Task: estimate the transition-state theory on r²SCAN+rVV10 result for the reaction [C5HF6O2]* + Mo(CO)6 → [C5HF6O2]Mo(CO)5* + CO at a full inhibitor layer of hexafluoroacetylacetone (enol) (bound by Hhfac → C5HO2F6* + ½ H2; 2.8 per nm²) on pristine (100) surface of TiN (1.78 nm² cell, gas at 10 Pa) (remark: not checked against measurements; from a constrained structure, not a true saddle; with estimated vibrations).
Answer: log10 of the reaction probability per collision (250 °C) -45.9